Pb3ZnSeTe3 [Amm2] | GFN1-xTB (tight binding) (remark: doubtful: it relaxed to a cell whose proportions differ from the given one's by over 8%) | bulk modulus 55 GPa
AlIn2N3 [Imm2] | PET-OMAD-S (machine-learned potential) | bulk modulus 152 GPa
monoclinic CaF₅Zn [#15] | DFT-r2SCAN | bulk modulus 75 GPa
alpha-CaF₂ | AFQMC | bulk modulus 89 GPa; vs measured: bulk modulus = 86.3 GPa (fluorite, 298 K, adiabatic)